{"formula": "Al(111) without adsorbates", "case": "recoil ejection of Al from the surface, E_recoil = 4.55 eV, directed along the outward normal, on the topmost Al (9 Al–Al bonds to the slab), A_cell = 0.83 nm², T = 0 K, single run", "xc": "r2SCAN molecular dynamics", "restoring force on Al at 81.32 fs [eV/Å]": 0.98, "restoring force on Al at 102.86 fs [eV/Å]": 0.71}